With GLLB-SC, we obtain for SnTiF6 (space group Fm-3m) a theoretical band gap of 4.1 eV.